First-principles data

formula & symmetry & functional & result \\
\hline
LiAg2PO4 & I-4 & r2SCAN meta-GGA & P–O nearest-neighbor distance 1.55 Å; Li–O nearest-neighbor distance 1.93 Å; Ag–O nearest-neighbor distance 2.36 Å \\
AuSiSrZn2 & I4mm & r2SCAN meta-GGA & Au–Si nearest-neighbor distance 2.51 Å; Zn–Si nearest-neighbor distance 2.53 Å; Sr–Au nearest-neighbor distance 3.26 Å \\
FeSi2 & C2/m & r2SCAN meta-GGA & NN Si–Si separation 2.27 Å; Fe–Si nearest-neighbor distance 2.28 Å \\
Pt7Ru & Fm-3m & r2SCAN meta-GGA & NN Pt–Pt separation 2.78 Å; Ru–Pt nearest-neighbor distance 2.78 Å \\
Br6PdRu & C2/m & r2SCAN+rVV10 & Ru–Br nearest-neighbor distance 2.42 Å; Pd–Br nearest-neighbor distance 2.45 Å \\
Au2BaZn3 & C2/m & r2SCAN meta-GGA & NN Zn–Zn separation 2.58 Å; Au–Zn nearest-neighbor distance 2.59 Å; Ba–Zn nearest-neighbor distance 3.38 Å \\
Li2NiP2 & P4/mbm & r2SCAN meta-GGA & Ni–P nearest-neighbor distance 2.20 Å; Li–P nearest-neighbor distance 2.57 Å \\
CuHf3Zn2 & P4/mmm & r2SCAN meta-GGA & Hf–Cu nearest-neighbor distance 2.80 Å; Hf–Zn nearest-neighbor distance 2.84 Å \\
MgPd2Sr2 & Fdd2 & r2SCAN meta-GGA & Mg–Pd nearest-neighbor distance 2.66 Å; Sr–Pd nearest-neighbor distance 3.20 Å \\
C15H17FN2O2 & P-1 & r2SCAN+rVV10 & C–H nearest-neighbor distance 1.08 Å; C–O nearest-neighbor distance 1.22 Å; C–N nearest-neighbor distance 1.29 Å; C–F nearest-neighbor distance 1.35 Å; NN C–C separation 1.38 Å \\
ErYCu2O2S2 & P4mm & r2SCAN meta-GGA & Er–O nearest-neighbor distance 2.19 Å; Y–O nearest-neighbor distance 2.22 Å; Cu–S nearest-neighbor distance 2.39 Å \\
Cr2Pd8Si & Immm & r2SCAN meta-GGA & Pd–Si nearest-neighbor distance 2.31 Å; Cr–Pd nearest-neighbor distance 2.69 Å; NN Pd–Pd separation 2.70 Å \\
Ge2IrLa2 & C2/m & r2SCAN meta-GGA & Ir–Ge nearest-neighbor distance 2.52 Å; La–Ir nearest-neighbor distance 3.07 Å; La–Ge nearest-neighbor distance 3.14 Å \\
CaNi2O4 & C2/m & r2SCAN+U & Ni–O nearest-neighbor distance 1.84 Å; Ca–O nearest-neighbor distance 2.14 Å \\
AgPd2Te4 & P2/m & r2SCAN+rVV10 & Pd–Te nearest-neighbor distance 2.67 Å; Ag–Pd nearest-neighbor distance 2.80 Å \\
NiPt2Sn4 & R-3m & r2SCAN meta-GGA & Ni–Pt nearest-neighbor distance 2.58 Å; Pt–Sn nearest-neighbor distance 2.66 Å; Ni–Sn nearest-neighbor distance 2.71 Å \\
YAu2Al2 & I4/mmm & r2SCAN meta-GGA & Au–Al nearest-neighbor distance 2.56 Å; Y–Au nearest-neighbor distance 3.23 Å \\
GaO5PbTa & C2/c & r2SCAN meta-GGA & Ga–O nearest-neighbor distance 1.84 Å; Ta–O nearest-neighbor distance 1.96 Å; Pb–O nearest-neighbor distance 2.47 Å \\
Ce2CuLiO2Te2 & P-4m2 & r2SCAN meta-GGA & Ce–O nearest-neighbor distance 2.38 Å; Cu–Te nearest-neighbor distance 2.67 Å; Li–Te nearest-neighbor distance 2.67 Å \\
AsNiP & P21/c & r2SCAN meta-GGA & Ni–P nearest-neighbor distance 2.24 Å; As–P nearest-neighbor distance 2.33 Å \\
MgPd3Sb2 & C2/m & r2SCAN meta-GGA & Pd–Sb nearest-neighbor distance 2.60 Å; Mg–Pd nearest-neighbor distance 2.62 Å \\
Cl4FeNaRb & P21 & r2SCAN+U+rVV10 & Fe–Cl nearest-neighbor distance 2.30 Å; Na–Cl nearest-neighbor distance 2.80 Å; Rb–Cl nearest-neighbor distance 3.22 Å \\
BiKO3Rb & C2/c & r2SCAN meta-GGA & Bi–O nearest-neighbor distance 2.07 Å; K–O nearest-neighbor distance 2.55 Å; Rb–O nearest-neighbor distance 3.13 Å \\
TaV3C2As2 & P3m1 & r2SCAN meta-GGA & V–C nearest-neighbor distance 2.09 Å; Ta–C nearest-neighbor distance 2.18 Å; V–As nearest-neighbor distance 2.53 Å \\
SrBiSb & Cmcm & r2SCAN+rVV10 & NN Sb–Sb separation 2.98 Å; NN Bi–Bi separation 3.30 Å; Sr–Sb nearest-neighbor distance 3.39 Å \\
Al3O2Y9 & P-3m1 & r2SCAN meta-GGA & Y–O nearest-neighbor distance 2.35 Å; Y–Al nearest-neighbor distance 3.37 Å \\
CuScSe2 & C2/m & r2SCAN meta-GGA & Cu–Se nearest-neighbor distance 2.38 Å; Sc–Se nearest-neighbor distance 2.64 Å \\
F10Pb4Sn & R-3m & r2SCAN meta-GGA & Sn–F nearest-neighbor distance 2.50 Å; Pb–F nearest-neighbor distance 2.56 Å \\
Au2Ge4La3Zn2 & Immm & r2SCAN meta-GGA & NN Ge–Ge separation 2.50 Å; Au–Ge nearest-neighbor distance 2.52 Å; Zn–Ge nearest-neighbor distance 2.57 Å; La–Au nearest-neighbor distance 3.27 Å; La–Ge nearest-neighbor distance 3.31 Å \\
CuPd5Sc4 & P4/mmm & r2SCAN meta-GGA & Pd–Cu nearest-neighbor distance 2.70 Å; Sc–Pd nearest-neighbor distance 2.75 Å \\
NiV2F12 & P-1 & r2SCAN+U+rVV10 & V–F nearest-neighbor distance 1.71 Å; Ni–F nearest-neighbor distance 1.98 Å \\
CaCoN3 & Pmma & r2SCAN meta-GGA & NN N–N separation 1.15 Å; Co–N nearest-neighbor distance 1.74 Å; Ca–N nearest-neighbor distance 2.54 Å \\